When CoO6Pd2Zr in P1 is calculated with r2SCAN+U, the formation energy is -1.7 eV atom⁻¹.

When Cs2S3Ti in Cmcm is calculated with DFT-HSE06, the computed lowest direct bandgap is 2.19 eV and the computed energy gap including spin-orbit interaction is 2.19 eV.

We ran r2SCAN+rVV10 on B4Bi7CoO18 in P1 and found that its shear elastic modulus is 16 GPa and its E-modulus is 43 GPa.

When the (110) surface of Mn4Co3Ni in P4/mmm is calculated with DFT-r2SCAN, the surface energy σ is 2.1 J/m^2.